We ran DFT (PBE) on CoAl₃(110) (space group P4/mmm) (film 3.9 angstroms in thickness) and found that its surface energy is 1.62 J/m2.
We ran MACE-MPA-0+D3(BJ) (machine-learned potential) on half-Heusler TiCoSb (space group F-43m) and found that its volume is 16.4 Å³ per atom.
We ran r2SCAN meta-GGA on the point defect C(Ge) (site 4 of 4) in Ge₂Si₅ (space group Imm2) (1 in every 8 substituted) and found that its unit-cell parameter a is 3.830 Å, its length of lattice vector b is 3.832 Å, its c lattice constant is 37.77 Å, its doped-site bond distance d_avg, averaged over the 4 nearest neighbours is 2.007 Å and its volume change per atom is -4.760 %.
When the (11-20) surface of TiSiC2 (space group P63mc) (8.0 Å film) is calculated with DFT (PBEsol), the ionisation energy is 4.38 eV.
When the point defect Beᵢ⁰ in wurtzite beryllium telluride (48-atom simulation cell) is calculated with HSE06 hybrid DFT, the theoretical gap between the highest occupied and lowest unoccupied levels is 1.276 eV.
We ran PBE+D3(BJ) on a 2D sheet of TiVP₂S₆ (space group C2) (1 ML) (remark: doubtful) and found that its work function Φ is 4.24 eV.
We ran PET-OMAD-S (machine-learned potential) on Cd₂SSe (space group P4/mmm) and found that its volume is 21.1 Å³ per atom.
When a (100)-oriented film of MgZn (thickness ≈ 8 Å, indexed as {11-20} in the underlying hexagonal cell, Cd substituted for the outermost Mg) is calculated with DFT (PBE), the theoretical energy gap is 0.00 eV.
When the point defect Vac(Sn)⁰ in half-Heusler TiPtSn (24-atom supercell, referenced to the pure elements) is calculated with DFT (PBEsol), the E_f is 4.49 eV.
We ran PBE+D3 on Al₅PAs₄ (space group R3m) (remark: doubtful: it includes the strain energy of another functional's geometry) and found that its formation energy is -0.53 eV/atom.
We ran r2SCAN meta-GGA on the point defect Mn(Al) (site 2 of 2) in GaAlN₂ (space group P3m1) (12.5% Mn-doped, under +2% (0001) epitaxial strain) and found that its total magnetic moment per cell is 4 μB and its max. atomic spin moment m_s is 3.192 μB.
We ran DFT (PBE) on HfWO₄ (space group Cmmm) and found that its formation energy is -2.51 eV/atom.